DFT results

r²SCAN predicts that Rh2W (Pnma) has an imaginary part of the interband dielectric function at 3 eV of 32 and an imaginary part of the interband dielectric function at 5 eV of 12. r²SCAN gives CoHPtV2 (P4/mmm) an imaginary part of the interband dielectric function at 3 eV of 21 and an imaginary part of the interband dielectric function at 5 eV of 6.7. r²SCAN gives ScSn6Ta6 (P6/mmm) an imaginary part of the interband dielectric function at 0.5 eV of 57, an imaginary part of the interband dielectric function at 0.75 eV of 54, an imaginary part of the interband dielectric function at 1 eV of 41, an imaginary part of the interband dielectric function at 1.25 eV of 31, an imaginary part of the interband dielectric function at 1.5 eV of 30 and an imaginary part of the interband dielectric function at 2 eV of 19. r²SCAN predicts that HfPt4Rh (C2/m) has an imaginary part of the interband dielectric function at 0.5 eV of 118, an imaginary part of the interband dielectric function at 0.75 eV of 76, an imaginary part of the interband dielectric function at 1 eV of 52, an imaginary part of the interband dielectric function at 1.25 eV of 41, an imaginary part of the interband dielectric function at 1.5 eV of 33 and an imaginary part of the interband dielectric function at 2 eV of 23. r²SCAN predicts that AgAlAu4Sc2 (R-3m) has an imaginary part of the interband dielectric function at 0.5 eV of 130, an imaginary part of the interband dielectric function at 0.75 eV of 66, an imaginary part of the interband dielectric function at 1 eV of 44, an imaginary part of the interband dielectric function at 1.25 eV of 23, an imaginary part of the interband dielectric function at 1.5 eV of 14 and an imaginary part of the interband dielectric function at 2 eV of 6.8. r²SCAN gives Fe3Pt (I4/mmm) an imaginary part of the interband dielectric function at 3 eV of 13 and an imaginary part of the interband dielectric function at 5 eV of 6.2. r²SCAN predicts that AcPaNi2Si2 (P-3m1) has an imaginary part of the interband dielectric function at 3 eV of 12 and an imaginary part of the interband dielectric function at 5 eV of 8.5. r²SCAN+rVV10 gives Au4Bi2InSb (I4/mmm) an imaginary part of the interband dielectric function at 3 eV of 6.1 and an imaginary part of the interband dielectric function at 5 eV of 3.2. r²SCAN gives BaIn4Sn3 (P4/mmm) an imaginary part of the interband dielectric function at 0.5 eV of 46, an imaginary part of the interband dielectric function at 0.75 eV of 39, an imaginary part of the interband dielectric function at 1 eV of 37, an imaginary part of the interband dielectric function at 1.25 eV of 27, an imaginary part of the interband dielectric function at 1.5 eV of 23 and an imaginary part of the interband dielectric function at 2 eV of 21. r²SCAN predicts that AgAlY2 (P4/mmm) has an imaginary part of the interband dielectric function at 0.5 eV of 13, an imaginary part of the interband dielectric function at 0.75 eV of 11, an imaginary part of the interband dielectric function at 1 eV of 14, an imaginary part of the interband dielectric function at 1.25 eV of 20, an imaginary part of the interband dielectric function at 1.5 eV of 21 and an imaginary part of the interband dielectric function at 2 eV of 16. r²SCAN gives Cu2HfIn3NiZr2 (Amm2) an imaginary part of the interband dielectric function at 3 eV of 14 and an imaginary part of the interband dielectric function at 5 eV of 10. r²SCAN gives Cu2P4Sr (I4/mmm) an imaginary part of the interband dielectric function at 3 eV of 9.3 and an imaginary part of the interband dielectric function at 5 eV of 8.5.